First-principles data

Zr4InAlN2 in P-6m2, +1% biaxial strain in the (0001) plane by PBEsol -> volume per atom 17 Å^3/atom